DFT results

| Formula | Space group | Case | Functional | Remark | Result |
|---|---|---|---|---|---|
| hydroxylated m-HfO2(-111) slab with 2.3 singly coordinated and 2.3 bridge-bonded OH groups per nm² of surface | - | N atom (bonded to 2 C and Hf) of intact adsorbed Hf(NEtMe)4, at a coverage of 0.76/nm² | HSE06 ΔSCF on r2SCAN+rVV10 geometries | not checked against measurements | XPS chemical shift of N 1s referenced to N bonded to 2 C and one Hf in TEMAHf vapor -0.48 eV |
| the aqueous cleavage of the Si-N bond of SiF2-NH in the ring SiF2NH(SiH2NH)2 (a cluster model of silicon nitride) by F⁻ | - | 3 further explicit waters, etchant at 1 mol/L, associative path | ωB97M-V/SMD//B3LYP-D4 | this method missed its lab check; the change with temperature is unreliable; ωB97M-V's Si-N barriers are far below those from measured etch rates | Gibbs free energy barrier at 80 °C (largest rise from the reactants or any preceding minimum) 84.1 kJ mol⁻¹; log10 of the per-bond transition state theory rate in s⁻¹ at 80 °C in 1 M etchant 0.4 |
| Langmuir–Hinshelwood step WBr* + H* → W* + HBr* on Si-terminated tetragonal WSi2(112) | - | - | RPBE//rev-vdW-DF2 | no saddle was found on the path; the top lies below the separated reactants or products | E_max(proposed path) − ΣE(separately adsorbed reactants) 2.90 eV |
| zinc-blende InP | F-43m | P on In's site, in its lowest form at each charge | HSE06 | - | isotropic elastic dipole in charge state +2 with the Fermi level at the VBM (positive for lattice expansion) -5.5 eV |
| amorphous InGaZnO4 | - | O atom (bonded to 1 In, 2 Ga and 1 Zn; 3.26 Å from the defect) at an O vacancy holding one H (charge +1; as H on metal; the missing O was bonded to 1 In, 1 Ga and 1 Zn; nearest metals Ga at 2.0 Å, In at 2.3 Å, Zn at 2.5 Å, Ga at 2.8 Å and Ga at 3.2 Å) | LAK on r2SCAN geometries | such values missed their lab check; a learned potential made the glass; the sign means little, as η is near 1 | ¹⁷O quadrupole coupling C_Q (eQV_zz/h) -1.23 MHz |
| alpha-aluminum oxide | - | interstitial Mg atom | DD-RSH-CAM | a lower state may be missing; the host's gap may be too wide; this method missed its lab check | (1+/2+) CTL above the VBM 8.95 eV; (1+/2+) CTL below the CBM 1.03 eV; (0/1+) CTL above the VBM 9.19 eV; (0/1+) CTL below the CBM 0.79 eV |
| reaction Ir(acac)2* → Ir(CH3C(O)CHC(CH2)O)(acac)* + H* on Si-terminated IrSi(011) (axes b < a < c) | - | acac: acetylacetonate | rev-vdW-DF2 | this method puts whole depositions too far uphill | energy of reaction with all species adsorbed separately -0.10 eV |
| diamond cubic silicon | - | interstitial In diffusion, path: the lowest for long-range travel, charge +1 | HSE06 | a rival form or path lies close; the same calculation in r2SCAN missed its lab check | lowest eigenvalue of the saddle-point elastic dipole tensor relative to the orientation-averaged ground state (positive for lattice expansion) -5.8 eV; intermediate principal component of the activation elastic dipole, saddle point minus orientation-averaged ground state (positive if it expands the crystal) -1.1 eV; max. principal value of the migration dipole tensor, transition state minus orientational average of the ground state (> 0 for expansion) 10.3 eV |